First-principles data

| Formula | Case | Functional | Remark | d_min(N_ads-Zn_surf) [angstrom] | Shortest N-H···F hydrogen bond length, from adsorbate H to acceptor F [angstrom] | Largest Si-N bond length change upon adsorption [angstrom] | Largest C-N bond length change upon adsorption [angstrom] | Largest N-H bond length change upon adsorption [angstrom] |
|---|---|---|---|---|---|---|---|---|
| SiH2(NHtBu)2 adsorbed on fluorinated wurtzite ZnO(10-10), with 11.9 F per nm² | coverage 0.50 per nm², intact | r²SCAN+rVV10 | the surface is metastable, as it has a lower form; a bond of the surface opens | 2.00 | 1.87 | 0.089 | 0.060 | 0.018 |